Simulation summary

Crystal & Case & Functional & Remark & Barrier for the whole wall to move one step (with oxygen staying in its cation tetrahedron) [mJ/m²] \\
\hline
(010)-oriented 180° domain boundary in polar orthorhombic ZrO$_2$, space group Pca2_1 & with the tetragonal pattern reversed and the polar layers in register, which is locally Pbca, at -3% biaxial strain across the polar axis & LDA on r²SCAN+rVV10 geometries & not checked against measurements & 310.3 \\